Calculated properties

We ran r2SCAN+U on Y2CoGeO6 (space group P2_1/c, monoclinic) and found that its average QTAIM charge of Y is 2.25 e, its average QTAIM charge of Co is 1.38 e, its average QTAIM charge of Ge is 2.50 e and its average QTAIM charge of O is -1.40 e. We ran r2SCAN on Sr5CaAg2 (space group Immm) and found that its average QTAIM charge of Sr is 1.01 e, its average QTAIM charge of Ca is -1.08 e and its average QTAIM charge of Ag is -1.99 e. When NH4CuCl3 (space group P-4m2, tetragonal) is calculated with r2SCAN+U, the average QTAIM charge of N is -1.14 e, the average QTAIM charge of H is 0.49 e, the average QTAIM charge of Cu is 0.95 e and the average QTAIM charge of Cl is -0.59 e. We ran r2SCAN on KZnAlF6 (space group Pnma, orthorhombic) and found that its average QTAIM charge of K is 0.92 e, its average QTAIM charge of Zn is 1.53 e, its average QTAIM charge of Al is 2.64 e and its average QTAIM charge of F is -0.85 e. When Cs3GdO3 (space group C2/m, monoclinic) is calculated with r2SCAN+rVV10, the average QTAIM charge of Cs is 0.78 e, the average QTAIM charge of Gd is 1.91 e and the average QTAIM charge of O is -1.42 e. We ran r2SCAN+rVV10 on AgICl5 (space group P-1, triclinic) and found that its average QTAIM charge of Ag is 0.84 e, its average QTAIM charge of I is 1.16 e and its average QTAIM charge of Cl is -0.40 e. We ran r2SCAN+rVV10 on C22H20N2O8 (space group P-1, triclinic) and found that its average QTAIM charge of C is 0.32 e, its average QTAIM charge of H is 0.27 e, its average QTAIM charge of O is -1.26 e and its average QTAIM charge of N is -1.17 e. We ran r2SCAN+rVV10 on CaZn(TeO3)2 (space group C2/c) and found that its average QTAIM charge of Ca is 1.66 e, its average QTAIM charge of Zn is 1.34 e, its average QTAIM charge of Te is 2.31 e and its average QTAIM charge of O is -1.27 e. When Ca5Ag6In (space group Immm, orthorhombic) is calculated with r2SCAN, the average QTAIM charge of Ca is 1.34 e, the average QTAIM charge of Ag is -1.12 e and the average QTAIM charge of In is -0.01 e. When Rb4CuAuAs2 (space group C2/m, monoclinic) is calculated with r2SCAN+rVV10, the average QTAIM charge of Rb is 0.73 e, the average QTAIM charge of Cu is -0.08 e, the average QTAIM charge of Au is -0.61 e and the average QTAIM charge of As is -1.11 e. We ran r2SCAN on calcium tungsten oxide (space group I4_1/amd, tetragonal) and found that its average QTAIM charge of Ca is 1.67 e, its average QTAIM charge of W is 2.92 e and its average QTAIM charge of O is -1.15 e. When SrY2Ag2Al7 (space group R-3m, rhombohedral) is calculated with r2SCAN, the average QTAIM charge of Sr is 1.33 e, the average QTAIM charge of Y is 1.43 e, the average QTAIM charge of Ag is -1.24 e and the average QTAIM charge of Al is -0.24 e. When AuSn2Bi (space group Cmcm, orthorhombic) is calculated with r2SCAN+rVV10, the average QTAIM charge of Au is -0.86 e, the average QTAIM charge of Sn is 0.47 e and the average QTAIM charge of Bi is -0.07 e. When TaSb3O8 (space group Pc, monoclinic) is calculated with r2SCAN, the average QTAIM charge of Ta is 3.07 e, the average QTAIM charge of Sb is 2.41 e and the average QTAIM charge of O is -1.29 e. We ran r2SCAN on ScNb2Si2 (space group P4/mbm, tetragonal) and found that its average QTAIM charge of Sc is 1.43 e, its average QTAIM charge of Nb is 0.57 e and its average QTAIM charge of Si is -1.28 e. When BaUBr6 (space group Cc) is calculated with r2SCAN+rVV10, the average QTAIM charge of Ba is 1.58 e, the average QTAIM charge of U is 2.22 e and the average QTAIM charge of Br is -0.63 e. We ran r2SCAN on Sb3O4Cl (space group P2/c) and found that its average QTAIM charge of Sb is 1.97 e, its average QTAIM charge of O is -1.30 e and its average QTAIM charge of Cl is -0.74 e. When Pa3Ni4Si4 (space group Immm) is calculated with r2SCAN, the average QTAIM charge of Pa is 1.66 e, the average QTAIM charge of Ni is -0.81 e and the average QTAIM charge of Si is -0.44 e. When Nb6IrGa (space group Pm-3, cubic) is calculated with r2SCAN, the average QTAIM charge of Nb is 0.52 e, the average QTAIM charge of Ir is -2.20 e and the average QTAIM charge of Ga is -0.94 e. We ran r2SCAN on CaWB3 (space group P2_1/m, monoclinic) and found that its average QTAIM charge of Ca is 1.23 e, its average QTAIM charge of W is 0.85 e and its average QTAIM charge of B is -0.69 e. When Sc3AgZn8 (space group R3m, rhombohedral) is calculated with r2SCAN, the average QTAIM charge of Sc is 1.47 e, the average QTAIM charge of Ag is -0.43 e and the average QTAIM charge of Zn is -0.50 e. We ran r2SCAN on Ir2ZnGe (space group P4/mmm, tetragonal) and found that its average QTAIM charge of Ir is -0.68 e, its average QTAIM charge of Zn is 0.62 e and its average QTAIM charge of Ge is 0.74 e. We ran r2SCAN on Ca3Hf2TiAs6 (space group C2/m, monoclinic) and found that its average QTAIM charge of Ca is 1.41 e, its average QTAIM charge of Hf is 1.88 e, its average QTAIM charge of Ti is 1.60 e and its average QTAIM charge of As is -1.60 e. When RhGe13Si17P (space group P1, triclinic) is calculated with r2SCAN, the average QTAIM charge of Rh is -0.90 e, the average QTAIM charge of Ge is -0.15 e, the average QTAIM charge of Si is 0.22 e and the average QTAIM charge of P is -0.86 e.